Simulation summary

## Li3TaO4 (P2/c), neutral Li vacancy (site 4 of 6), 48-atom cell, from the pure elements
SCAN results
remark: doubtful: it includes the strain energy of another functional's geometry
E<sub>f</sub>: 5.17 eV

## HfPt4S4Se6 (C2/m), neutral Se vacancy (site 1 of 3), 30-atom cell, from the pure elements
r²SCAN+D3(BJ) results
E<sub>f</sub>: 2.28 eV

## monoclinic YInAl<sub>6</sub>N<sub>8</sub> (Pm), neutral vacant aluminum site (site 2 of 6), 32-atom host supercell, chemical potentials taken from the elemental phases
optB86b-vdW results
remark: doubtful: it includes the strain energy of another functional's geometry
E<sub>f</sub>: 8.50 eV

## Hf3Zr4CN6 (P1), neutral N vacancy (site 2 of 6), 28-atom cell, from the pure elements
r²SCAN results
E<sub>f</sub>: 3.41 eV

## tetragonal Ti<sub>4</sub>Rh<sub>5</sub>Cu (P4/mmm), neutral vacant rhodium site (site 1 of 3), 40-atom host supercell, chemical potentials taken from the elemental phases
HSE06 results
remark: doubtful: it includes the strain energy of another functional's geometry
E<sub>f</sub>: 2.22 eV

## tetragonal TiTa<sub>2</sub>W<sub>5</sub> (I4/mmm), neutral vacant tungsten site (next to 8 W), 32-atom host supercell, chemical potentials taken from the elemental phases
r²SCAN results
E<sub>f</sub>: 5.15 eV

## Zr4Bi3 (I-43d), neutral Zr interstitial, 28-atom cell, Zr-rich
PBEsol results
E<sub>f</sub>: 2.63 eV

## tetragonal Zr<sub>2</sub>RuGe<sub>2</sub> (P4/mbm), neutral interstitial hydrogen, 30-atom host supercell, chemical potentials taken from the elemental phases
r²SCAN results
E<sub>f</sub>: -0.72 eV

## orthorhombic Si<sub>11</sub>C (Pmm2), neutral native silicon interstitial, Si-rich limit, 48-atom supercell
MS1 results
remark: doubtful: it includes the strain energy of another functional's geometry
E<sub>f</sub>: 1.70 eV

## Al7P2As5 (I-4m2), neutral P interstitial, 70-atom cell, from the pure elements
PBEsol+D3(BJ) results
remark: doubtful: it includes the strain energy of another functional's geometry
E<sub>f</sub>: 2.48 eV

## H4FeO2Br2 (C2/m), neutral O vacancy, 36-atom cell, from the pure elements
HSE06 results
E<sub>f</sub>: 3.23 eV

## orthorhombic ordered In<sub>0.125</sub>Ga<sub>0.875</sub>P<sub>0.25</sub>As<sub>0.75</sub> (Cmm2), neutral indium antisite on the gallium site (site 1 of 5), 32-atom host supercell, chemical potentials taken from the elemental phases
HSE06 results
remark: doubtful: it includes the strain energy of another functional's geometry
E<sub>f</sub>: 0.35 eV